First-principles data

Within r²SCAN+rVV10, the reaction Sn(CH3COO)2* + 2 F* → Sn vacancy + SnF2(CH3COO)2(g) at a top Sn atom (originally bonded to 6 F) on SnF4(001) facet (lateral cell area of 1.65 nm²) (remark: not checked against measurements) is found to have a desorption energy of the etch product of 4.01 eV.

A substitutional manganese impurity at the aluminum site (MnAl) in α-Al2O3 (N↑ − N↓ equivalent to 4 μB at q = 0 and 5 μB at q = -1) was studied in HSE06 + one-dimensional multiphonon theory (remark: the carrier changes its orbital on the way; from an extrapolated curve; other routes probably dominate; such values missed their lab check badly, and real capture can be far faster), where its direct multiphonon capture cross-section at 300 K (hole capture at charge -1) equals 5.9e-22 cm², its direct multiphonon capture cross-section at 150 K (hole capture at charge -1) equals 2.5e-22 cm², its direct multiphonon capture cross-section at 450 K (hole capture at charge -1) equals 2.9e-21 cm², its direct multiphonon capture coefficient at 300 K (hole capture at charge -1) equals 4.7e-15 cm³/s and its activation energy of the capture cross-section near 300 K (hole capture at charge -1) equals 0.08 eV.